First-principles data

In$_2$Pt (I4/mcm, no. 140), in the unit cell of PtTl$_2$ by r2SCAN -> elastic constant C44 10.99 GPa, Poisson's ratio (Hill average) 0.325, longitudinal speed of sound in a polycrystal 2.833 km/s, transverse speed of sound in a polycrystal 1.444 km/s, elastic Debye temperature 170.4 K
face-centered cubic Al by PBEsol -> elastic constant C44 44.25 GPa, Poisson's ratio (Hill average) 0.307, longitudinal speed of sound in a polycrystal 7.199 km/s, transverse speed of sound in a polycrystal 3.797 km/s, elastic Debye temperature 500.7 K [measured: C44 28.5 GPa (cubic, single crystal, 298 K), Poisson's ratio 0.33 (>99.5% pure), longitudinal speed of sound 6.4 km/s (plate (bulk) velocity), transverse speed of sound 3140 m/s, Debye temperature 426 K (calorimetric)]